[r2SCAN+rVV10] a-Hf0.36Ta0.29Al0.18Zr0.17Ox (remark: a learned potential made the glass): electronic dielectric constant = 4.24, ε_static = 18.0